DFT results

[optB88-vdW] Ag7Ba4Cu in Fmm2 (remark: doubtful: it includes the strain energy of another functional's geometry): ΔH_mix relative to BaAg2 (P6/mmm) and BaCu2 (P6/mmm) = 5.717 meV atom⁻¹